DFT results

* Ti2HfCN2 [Cm], neutral N vacancy (next to 3 Hf and 3 Ti), under -1.5% of biaxial strain in the (11-20) plane, 24-atom cell: LDA D(E) averaged from about 0.4 eV below to about 0.4 eV above EF 0.335 states/eV per atom
* AlSb [F-43m], (110) surface, 8.7 Å film: PBEsol CBM depth below vacuum 4.24 eV [experiment: electron affinity 3.65 eV (single crystal, (110) face, photoelectric threshold minus gap)]
* GeHfSi3Zr3 [Pm, No. 6]: r²SCAN enthalpy of formation -0.92 eV/atom
* GaInO3 [R-3, No. 148]: r²SCAN (remark: doubtful: it includes the strain energy of another functional's geometry) enthalpy of formation -1.95 eV/atom
* Co3Fe3Mn2 [R-3m, No. 166]: MEAM (force field) cell volume per atom 11.7 Å³ per atom
* Cu4OS [P-43m, No. 215]: PBEsol cell volume per atom 15.6 Å³ per atom
* GaIn3N4 [Pm, No. 6]: revPBE cell volume per atom 15.2 Å³ per atom
* Au2GeNa2Pb [Cm, No. 8]: r²SCAN D(E) averaged from about 0.2 eV below to about 0.2 eV above EF 0.269 states/eV per atom
* NZr(10-10) [P63/mmc, No. 194], 5.5 Å thick: PBEsol electron work function 3.48 eV [experiment: NZr (Fm-3m): work function 3.9 eV]
* Bi2Te3 [R-3m, No. 166]: rVV10 theoretical electronic band gap 0.18 eV [experiment: band gap 0.15 eV (0 K)]
* L10 CoNi [P4/mmm], Fe substituting for Ni, 25% Fe: PBEsol unit cell dimension a 2.439 Å, unit cell dimension c 3.518 Å, mean dopant–neighbour distance over the 12 closest atoms 2.455 Å, change in cell volume per atom 0.961 %
* Au2O4S [Fddd, No. 70], nanosheet, 2 ML: HSE06 valence band maximum below the vacuum level 6.33 eV
* BiSbSnTe4 [R3m, No. 160], nanosheet, 2 ML: r²SCAN (remark: doubtful) valence band maximum below the vacuum level 4.80 eV
* CrFeB8 [P2/m]: PBE K0 273 GPa
* O4SiSn [C2221, No. 20], neutral V_Sn defect, 24-atom simulation cell, with respect to the elemental phases: PBEsol (remark: doubtful: it includes the strain energy of another functional's geometry) energy of formation 11.32 eV
* Fe3NiPdPt(010) [Amm2, No. 38], 5.5 Å thick: PBEsol net magnetization 1.75 μB/atom